crystal & space group & system & theory & work function [eV] \\
\hline
Fe2PdAl3 & P4/mmm, #123 & (100)-oriented surface, terminated by Fe2Pd over 3 Al & r2SCAN meta-GGA & 4.4 \\